Calculated properties

optB88-vdW run on Mg2AuIn (P4/mmm, tetragonal) finished: formation energy per atom = -0.3 eV/atom
HSE06 run on YCd2 (P6/mmm, hexagonal) (remark: doubtful: it includes the strain energy of another functional's geometry) finished: formation energy per atom = -0.4 eV/atom
HSE06 run on ZnHg2Cu3 (P-3m1, trigonal) finished: formation energy per atom = 0.0 eV/atom
SevenNet-l3i5 (machine-learned potential) run on ordered Zr2.5Ti0.5Sn (I4/mmm, tetragonal) finished: formation energy per atom = -0.3 eV/atom
HSE06 run on LaCu2Ga (R-3m) finished: formation energy per atom = -0.4 eV/atom
MS2 run on CaMgScIn (F-43m, cubic) finished: formation energy per atom = -0.3 eV/atom
PBEsol run on Au3Cu (Pm-3m) finished: formation energy per atom = 0.0 eV/atom; vs experiment: Au3Cu (phase not stated): formation enthalpy = -16.1 kJ/mol, or -0.0417 eV/atom (298 K)
rSCAN run on NbSn2 (I4/mcm, tetragonal) finished: formation energy per atom = -0.1 eV/atom
r2SCAN+D3(BJ) run on ordered Ti0.5Hf0.5S2 (P-6m2, hexagonal) finished: formation energy per atom = -1.5 eV/atom
HSE06 run on In2Al3As2Sb3 (R3m) finished: formation energy per atom = -0.3 eV/atom
PBEsol run on Ag3VSSe3 (R3m) finished: formation energy per atom = -0.3 eV/atom
MACE-MPA-0 (machine-learned potential) run on CdRhNiIn (F-43m, cubic) finished: formation energy per atom = -0.2 eV/atom